Simulation summary

[BEEF-vdW] Mg3MnO4 in I4/mmm, (100) surface, 6.4 Å film (remark: not the ground state; doubtful: it includes the strain energy of another functional's geometry): E_surf = 0.78 J/m^2
[HSE] TaPd in P4/mmm, (110) surface, 9.8 Å film (remark: doubtful: it includes the strain energy of another functional's geometry): E_surf = 2.48 J/m^2
[r²SCAN] (110) CsCl-type LaAg surface, thickness t = 8.0 Å: E_surf = 0.83 J/m^2
[GGA-PBEsol] Ti4C2SbP in P-6m2, (11-20) surface, 4.8 Å film: E_surf = 2.29 J/m^2
[HSE] (010) Cd3Zn2SeTe4 surface in #44, thickness t = 8.8 Å: E_surf = 0.25 J/m^2
[PET-OMat-S (machine-learned potential)] (100) LaRuGe surface in #129, thickness t = 8.6 Å: E_surf = 1.05 J/m^2
[r²SCAN] (11-20) LiSnBr3 surface in #161, thickness t = 3.6 Å (remark: doubtful: it includes the strain energy of another functional's geometry): E_surf = 0.12 J/m^2
[WC] (100) Cs4RuO4 surface in #87, thickness t = 17.0 Å (remark: not the ground state; doubtful: it includes the strain energy of another functional's geometry): E_surf = 0.37 J/m^2
[HISS] (010) Y6CuSe3S2 surface in #12, thickness t = 17.8 Å (remark: doubtful: it includes the strain energy of another functional's geometry): E_surf = 0.98 J/m^2
[PBEsol+SOC] (100) NpPd2Ge2 surface in #139, thickness t = 4.1 Å: E_surf = 1.41 J/m^2
[HSE] (010) CaH2F4 surface in #70, thickness t = 7.5 Å: E_surf = 0.39 J/m^2
[r²SCAN] (110) Ta2Ir2AlSb surface in #122, thickness t = 8.6 Å: E_surf = 2.35 J/m^2